HSE03 predicts that the HgCdSSe (11$\bar{2}$0) surface in R3m (thickness t = 4.2 Å) has an electron affinity of 3.9 eV.
PBE+D3(BJ) predicts that a neutral Cd vacancy (site 2 of 7) in Cd7S5Te2 in R3m (42-atom cell, from the pure elements) (remark: doubtful: it includes the strain energy of another functional's geometry) has a defect formation energy of 2.4 eV.
DFT-PBEsol gives the (0001) surface of corundum V2O3 in R-3c (7.1 Å film) a mean distance to the nearest neighbour of 1.856 Å, a distance between the film's outermost nuclei of 5.953 Å and a shortest distance between two atoms of 1.771 Å.
vdW-DF-cx predicts that the (111) face of Li-Ga compound LiGa$_{3}$ in Pm$\bar{3}$m (thickness t = 4.6 Å) (remark: doubtful) has a density of states within about 0.2 eV of the Fermi level of 0.379 states/eV per atom.
DFT-PBEsol gives the hexagonal SnNi$_{3}$ (0001) surface (thickness t = 10.6 Å) a work function of 4.8 eV.
DFT (LDA) gives a sheet of InGaSe$_{2}$ (indium gallium selenide) in R3m (3-layer slab) (remark: doubtful) an electron affinity of 5.2 eV.
DFT-PBEsol predicts that VYSi$_{2}$S$_{2}$ in P4mm has a net moment of 0.0 μB/atom.
DFT-PBEsol predicts that the (10$\bar{1}$0) face of AgCl (silver chloride) in P6$_{3}$mc (thickness t = 10.9 Å) has a mean distance to the nearest neighbour of 2.487 Å, a distance between the film's outermost nuclei of 8.293 Å and a shortest distance between two atoms of 2.449 Å.